Simulation summary

LuBa₂Cu₃O₆ [P4/mmm], (001)-plane biaxial strain: -1.6% by DFT (r2SCAN) (remark: doubtful) => ΔE vs. the undeformed cell 7.344 meV atom⁻¹